Calculated properties

Compound  System  Method  Mean-field Néel temperature T_N from energy mapping [K]  Curie-Weiss temperature from energy mapping [K]
ferropseudobrookite (iron dititanate)  transition: Néel  r2SCAN fit to orders  150  -107